Computed values

| Crystal | Space group | Theory | Remark | Result |
|---|---|---|---|---|
| ZrNb2C3 | Immm, #71 | r2SCAN | metallic, and in good metals electrons carry most of the heat | κe (Wiedemann–Franz, 300 K) 29 W/(m K); bulk modulus divided by modulus of rigidity 1.41; speed of sound (longitudinal) 8.67 km s⁻¹; transverse speed of sound 5.24 km s⁻¹; mean sound velocity vm 5.79 km s⁻¹; TD 757 K; lower limit of lattice thermal conductivity 2.1 W/(m K) |
| LiScIn2I6 | R3, #146 | r2SCAN+rVV10 | - | E_above_hull 47 meV per atom; cohesive energy 2.99 eV per atom; crystallographic density Dx 4.70 g/cm3; energy of formation including the spin-orbit interaction -0.992 eV per atom |